Formula & Functional & Shortest interatomic distance to N at the equilibrium adsorption site (lowest in energy) [Å] & Vertical adatom height in the most favourable adsorption site, referenced to the clean surface's outermost atom [Å] & Bader charge q in the most favorable site [e] & Absolute Hirshfeld spin moment of the adatom at its most stable site [μB] \\
\hline
single Pt adatom on monolayer h-BN under 3% of biaxial tension & r2SCAN+rVV10 & 1.99 & 1.99 & -0.09 & 0.00 \\